Calculated properties

Compound; Symmetry; Method; Net magnetic moment [μB/atom]
GaPb2F7; Fm-3m; r²SCAN; 0.00
YCuPb; P63mc; GGA-PBEsol; 0.00